Crystal, System, Functional, Remark, Result
"bare, unpassivated (10-10) AlN", "surface Al atom (bonded to 3 N, and to C of the adsorbate; level with the adsorbate-free surface's top heavy atom) beside intact adsorbed hexafluorobutadiene, areal coverage of 1.08 per square nanometer", r2SCAN on r2SCAN+rVV10 geometries, "at best metastable, as a reacted form is lower", Bader charge on Al in the ground state 2.37 e; Bader charge of Al with the core hole (hole charge included) 2.52 e
corundum (aluminum(III) oxide), "Cl_O–Ga_Al, charge -1, atom: Al with 5 O at 1.80 to 2.01 Å and 1 Cl at 2.16 Å, 2.2 Å from the defect", DFT-r2SCAN, -, ground-state Bader charge of Al 2.50 e; Bader charge difference Δq of Al (defective minus pristine crystal) -0.02 e
clean Al(111) surface, "surface Al atom (bonded to 9 Al, and to I of the adsorbate; 0.2 Å above the adsorbate-free surface's top heavy atom; one of 2 alike) beside intact adsorbed SiH2I2, areal coverage of 0.91 per square nanometer", r2SCAN on r2SCAN+rVV10 geometries, -, Bader charge on Al in the ground state 0.43 e; Bader charge of Al with the core hole (hole charge included) -0.92 e